Simulation summary

DFT (PBEsol) run on Tl3In2I5(110) surface (space group C2/m), 9.2 Å film finished: surface formation energy = 0.17 J/m^2
r2SCAN meta-GGA run on WVO4(010) surface (space group Pbcn), 5.5 Å film (remark: not the ground state) finished: EA = 4.67 eV
DFT-LDA run on Cs8Rb2KNaAs4 (space group Imm2) (remark: doubtful: the average over energy may be far from the value at the Fermi level itself, and can even change the other way) finished: density of states N(E) averaged over approximately EF ± 0.4 eV = 0.577 states/eV per atom
r2SCAN meta-GGA run on Al2NP(010) surface (space group Cm), 8.7 Å film finished: ionisation energy = 5.48 eV